Crystal; Space group; Case; Method; Remark; E_f [eV]
Rh2NiAl; P4/mmm; neutral Ni-on-Al antisite (Ni_Al), 32-atom cell, from the pure elements; DFT-PBEsol; -; 2.90
Zr3PtNi2Zn3; P31m; neutral Zn-on-Ni antisite (Zn_Ni), 27-atom cell, from the pure elements; DFT-r2SCAN; -; 0.39
Cs2SrMnBr6; P-3m1; neutral Sr interstitial, 30-atom cell, from the pure elements; DFT-r2SCAN; -; 1.22
Ba2OFAt; C2/m; neutral F vacancy (V_F), 30-atom cell, from the pure elements; DFT-PBEsol; -; 6.11
Pb3CdSn3Te7; P1; neutral Pb vacancy (V_Pb) (site 2 of 3), 28-atom cell, from the pure elements; r2SCAN+SOC; doubtful: it includes the strain energy of another functional's geometry; 1.08
K2P3; Fddd; neutral P vacancy (site 1 of 2), 40-atom cell, K-rich; PET-OMat-S (machine-learned potential); -; -0.07
Ca4AuZn; P4/mmm; neutral Ar at an interstitial site (Ar_i), 24-atom cell, from the pure elements; r2SCAN+D3(BJ); -; 2.59
Sr2Pd4Zn3Al; P-4m2; neutral Zn vacancy (5-fold site), 30-atom cell, from the pure elements; DFT-HSE06; doubtful: it includes the strain energy of another functional's geometry; 1.17
LaZnHfAs3; P21/m; neutral As-on-Zn antisite (As_Zn), 24-atom cell, from the pure elements; optB88-vdW; doubtful: it includes the strain energy of another functional's geometry; 1.89
In5N3P2; R3m; neutral P vacancy (V_P) (site 1 of 2), 30-atom cell, from the pure elements; DFT (LDA); doubtful: it includes the strain energy of another functional's geometry; 0.67
MnTe2 (manganese ditelluride); Cmcm; neutral Mn vacancy (V_Mn), 24-atom cell, Te-rich; PET-OMat-S (machine-learned potential); doubtful: it includes the strain energy of another functional's geometry; 0.64
AgCrTiS4; P2; neutral S vacancy (next to 2 Ag, 1 Cr and 2 Ti), 28-atom cell, from the pure elements; r2SCAN+rVV10; -; 2.37
Rb2Ti6O13 (rubidium hexatitanate); C2/m; neutral O vacancy (V_O) (site 3 of 7), 42-atom cell, from the pure elements; MACE-MPA-0 (machine-learned potential); -; 4.69
Pd4CuGaAs; P4/mmm; neutral He interstitial, 28-atom cell, from the pure elements; PET-MAD-S 1.6 (machine-learned potential); -; 1.42
Ga3Al3PSb5; Pmm2; neutral Al-on-Ga antisite (Al_Ga) (site 2 of 3), 24-atom cell, from the pure elements; WC; doubtful: it includes the strain energy of another functional's geometry; -0.21
Pt4Pd5Ge4; P-1; neutral Ge vacancy (V_Ge), 26-atom cell, from the pure elements; DFT-r2SCAN; -; 1.87
Co7Ni2; P-31m; neutral Ni vacancy (V_Ni), 27-atom cell, Ni-rich; DFT-HSE06; doubtful: it includes the strain energy of another functional's geometry; 1.07
GeSi8C3; Pmm2; neutral C vacancy (V_C) (next to 2 C), 48-atom cell, from the pure elements; TM; doubtful: it includes the strain energy of another functional's geometry; 1.14
BaSe2O5 (barium pyroselenite); C2/c; neutral O vacancy (V_O) (site 1 of 3), 32-atom cell, from the pure elements; rVV10; -; 2.11
Mn4Co3Ni; P4/mmm; neutral Co-on-Mn antisite (Co_Mn) (next to 4 Co and 4 Ni), 32-atom cell, from the pure elements; DFT-r2SCAN; -; 0.33
Sc2SnN; P63/mmc; neutral Sn interstitial, 32-atom cell, from the pure elements; MACE-MPA-0 (machine-learned potential); doubtful; 4.91
LiYS2; I41/amd; neutral Li-on-Y antisite (Li_Y), 32-atom cell, from the pure elements; r2SCAN+D3(BJ); -; 6.48
SrCaTi2O6; I-42m; neutral O vacancy (V_O) (site 2 of 2), 40-atom cell, from the pure elements; SevenNet-0 (machine-learned potential); -; 4.98
Hf4GeC2S; P-6m2; neutral interstitial Hf (Hf_i), 32-atom cell, from the pure elements; rMS-RPBEl; doubtful: it includes the strain energy of another functional's geometry; 2.44
Pt2Pd3Cu; P4/mmm; neutral Pt vacancy, 54-atom cell, from the pure elements; PET-OMAD-S (machine-learned potential); -; 1.53
BaGa2Si2; Cmcm; neutral Ga vacancy (V_Ga), 30-atom cell, from the pure elements; DFT-PBEsol; -; 1.90
Cd6S5Se; C2; neutral Cd vacancy (site 2 of 3), 36-atom cell, from the pure elements; DFT-HSE06; doubtful: it includes the strain energy of another functional's geometry; 5.34
V2Pd2C; R-3m; neutral B at an interstitial site (B_i), 35-atom cell, from the pure elements; DFT-PBEsol; -; -0.25
YbRu2P2; I4/mmm; neutral P-on-Ru antisite (P_Ru), 25-atom cell, from the pure elements; MACE-MPA-0 (machine-learned potential); -; 2.77
RuPt2CuAl2; P-4m2; neutral Ru vacancy (V_Ru), 24-atom cell, from the pure elements; DFT-PBEsol; -; 0.26
ordered Mn3Ge0.5Si0.5; P4/mmm; neutral Mn vacancy (V_Mn) (next to 4 Ge and 8 Mn), 32-atom cell, from the pure elements; DFT-PBEsol; -; 1.55
Cd5ZnSe2Te4; P3m1; neutral Cd-on-Zn antisite (Cd_Zn), 48-atom cell, from the pure elements; DFT-PBEsol; -; -0.02